Within r2SCAN meta-GGA, trigonal B2 Nb3 Sn2 Ti1 (P3m1) is found to have a lightness (L*) of 74, a colour parameter a* of -1, a b* value of -2 and a chroma in the CIE L*a*b* colour space of 3.